Calculated properties

Task: estimate the HSE06 result for Mg2S3Zn (Cmc2_1).
Answer: theoretical band gap E_g 4.16 eV

Task: estimate the DD-r2SCANH with spin-orbit coupling result for Ba3W2O9 (R-3c).
Answer: theoretical band gap E_g 6.08 eV

Q: What does r2SCAN give for Zr4Au3 (I4/mmm)?
A: The theoretical band gap E_g is 0.00 eV.

Task: estimate the r2SCANh result for BiIr6O36Y17 (P1).
Answer: theoretical band gap E_g 3.32 eV

Q: What does HSE06 give for cubic barium titanate (Pm-3m)?
A: The theoretical band gap E_g is 3.25 eV.
Measurements on it find a band gap of 3.41 eV (thermal gap from high-temperature equilibrium conductivity (above 600 C), conductivity minimum vs PO2).

Q: What does an optimally tuned hybrid with spin-orbit coupling give for O12WY6 (R-3)?
A: The theoretical band gap E_g is 5.05 eV.

Task: estimate the r2SCAN result for AlC2Nb2Ti (P6_3/mmc).
Answer: theoretical band gap E_g 0.00 eV

Q: What does DD-RSH-CAM with spin-orbit coupling give for Be3O4Sr (P-62c)?
A: The theoretical band gap E_g is 7.71 eV.

Task: estimate the r2SCAN result for Fe4Ge4Lu3 (Immm).
Answer: theoretical band gap E_g 0.00 eV

Q: What does DD-r2SCANH with spin-orbit coupling give for BeHg3S4 (I-42m)?
A: The theoretical band gap E_g is 1.47 eV.

Task: estimate the r2SCAN+rVV10 result for InPt2Sr2 (C2/c).
Answer: theoretical band gap E_g 0.00 eV

Task: estimate the r2SCAN+U result for Cu8Mn7O16Pd (P-1).
Answer: theoretical band gap E_g 0.61 eV